First-principles data

Q: What does r2SCAN give for PtSe (P4_2/m, #84)?
A: The me* (∥ ab) is 0.41 m_0 and the me*[001] is 0.76 m_0.

Task: estimate the r2SCAN+rVV10 result for C16H30N2NiO10 (P-1, #2).
Answer: 2p-projected electron count per N site in the occupied bands 3.5, mean energy of the filled nitrogen 2p states measured from the valence band edge -5.55 eV, 1s-projected electron count per H site in the occupied bands 0.6, mean energy of the filled hydrogen 1s states measured from the valence band edge -6.26 eV, 3d-projected electron count per Ni site in the occupied bands 8.3 and mean energy of the filled nickel 3d states measured from the valence band edge -1.75 eV

Q: What does r2SCAN+U shifted to the HSE06 gap give for CaMnO24Sr7Ti7 (R3m, #160)?
A: The E_onset (direct absorption, α = 1/μm) is 3.72 eV, the calculated onset–gap separation (E_onset − E_gap) is 0.44 eV, the E_onset (direct absorption, α = 10/μm) is 4.06 eV, the α_direct at λ = 589 nm is 0.00 per μm and the photovoltaic efficiency limit of a 0.5 μm film from direct optical transitions is 0.4 %.

Task: estimate the r2SCAN+rVV10 result for C9H10N2OS (P2_1, #4).
Answer: me* 3.60 m_0

Task: estimate the r2SCAN result for CaGdIn2Pd4 (P-6m2, #187).
Answer: calculated energy gap 0.0 eV

Q: What does HSE06 give for Li3Pt2As (I41/amd)?
A: The calculated energy gap is 0.0 eV.

Task: estimate the r2SCAN+rVV10 result for ordered Na0.5Li0.5ZnBr3 (C2/c, #15).
Answer: me* 0.39 m_0

Q: What does r2SCAN+rVV10 shifted to the HSE06 gap give for Mg2Se4Sn (Pnma, #62)?
A: The static refractive index n(0) is 2.52, the clamped-ion dielectric permittivity ε(∞) is 6.34, the refractive index at 589 nm is 2.75, the birefringence in the long-wavelength limit is 0.186, the optical anisotropy Δn (589 nm) is 0.229 and the E_onset (direct absorption, α = 1/μm) is 2.42 eV.

Task: estimate the r2SCAN result for Al4Pd2Y3 (C2/m, #12).
Answer: elastic stiffness C44 54.2 GPa, elastic stiffness C55 48.0 GPa, elastic stiffness C66 47.3 GPa, elastic stiffness C15 -9.8 GPa, elastic stiffness C25 -5.6 GPa and elastic stiffness C35 -17.9 GPa

Task: estimate the r2SCAN result for BiK5O5 (C2/c, #15).
Answer: me* 0.62 m_0

Task: estimate the r2SCAN + spin-orbit coupling result for Mg6SiSn2 (Immm, #71).
Answer: VB split-off energy 0.34 eV, spin-splitting energy ΔE (VB) 0.00 meV, VB spin-splitting coefficient α 0.00 eV Å, conduction band spin-splitting energy 0.00 meV and spin-splitting coefficient αCB 0.00 eV Å

Task: estimate the r2SCAN result for Pd5Si3 (C2/c).
Answer: avg. Bader vol. (Pd) 16.1 Å³ and avg. Bader vol. (Si) 11.7 Å³

Task: estimate the r2SCAN result for Au7Ba2Mg (P-4m2, #115).
Answer: color coordinate L* 78, CIELAB red-green coordinate a* -2, CIELAB b* (+ yellow, − blue) 13 and C* value in CIELAB color space 14

Task: estimate the HSE06 result for CCl2N2PbSr (Cm, #8).
Answer: calculated energy gap 4.0 eV

Q: What does r2SCAN give for AgPd4Se8 (F-43m, #216)?
A: The reflectance at a wavelength of 450 nm is 49 %, the reflectance at a wavelength of 550 nm is 52 %, the reflectance at a wavelength of 633 nm is 53 % and the reflectance at a wavelength of 650 nm is 52 %.

Q: What does r2SCAN give for CrNiPtV (Pmmm, #47)?
A: The calculated SOC-corrected band gap is 0.00 eV.

Task: estimate the r2SCAN result for Zr3Pt2In3 (P-62m).
Answer: volume 21 A^3/atom

Q: What does r2SCAN give for Li14N6O3P2 (P-3, #147)?
A: The elastic stiffness C11 is 194 GPa, the elastic stiffness C12 is 34.6 GPa, the elastic stiffness C13 is 43.9 GPa, the elastic stiffness C33 is 168 GPa, the elastic stiffness C44 is 75.9 GPa and the elastic stiffness C14 is 3.6 GPa.

Q: What does r2SCAN give for Ba3CdO6Ru (R-3c, #167)?
A: The modulus of elasticity in shear is 40.6 GPa, the Young's modulus of elasticity is 108 GPa, the Poisson coefficient is 0.33, the calculated density is 6.75 g cm⁻³, the modulus of hydrostatic compression is 104 GPa and the universal anisotropy index A^U is 0.46.

Q: What does r2SCAN+rVV10 give for BaMnGeS4 (Fdd2)?
A: The ⟨q_Bader⟩(Ba) is 1.54 e, the ⟨q_Bader⟩(Mn) is 1.22 e, the ⟨q_Bader⟩(Ge) is 1.43 e and the ⟨q_Bader⟩(S) is -1.05 e.

Task: estimate the r2SCAN+rVV10 result for Cs5Rb3Br8 (R-3m).
Answer: electric field gradient Vzz at Rb -0.65 ×10²¹ V/m², η of the EFG at Rb 0.99, absolute value of eQV_zz/h at the rubidium nucleus 2.11 MHz and frequency of the uppermost Rb NQR line 1.22 MHz

Q: What does r2SCAN give for IrNi6Zn (P4/mmm, #123)?
A: The unscreened plasma energy of the conduction electrons is 5.39 eV, the lowest unscreened intraband plasma energy over electric-field directions is 4.98 eV, the Q_LSP (−ε′/ε″) at 633 nm is 0.53, the solar absorptance αs (opaque) is 29 %, the luminous transmittance of a 10 nm thick film is 18 % and the width of the hyperbolic frequency range is 0.00 eV.

Q: What does r2SCAN give for N8Nd5Pm3 (R-3m, #166)?
A: The m* of holes parallel to the (001) plane is 0.45 m_0 and the hole eff. mass (c direction) is 0.44 m_0.

Q: What does r2SCAN give for AlCuLaPt2 (I-4m2, #119)?
A: The formation energy is -0.9 eV/atom.